First-principles data

compound, symmetry, functional, remark, energy of mixing from AgBr and KBr in the Fm-3m structure [meV/atom]
KAg3Br4, Pm-3m, DFT-r2SCAN, doubtful: it includes the strain energy of another functional's geometry, 69.33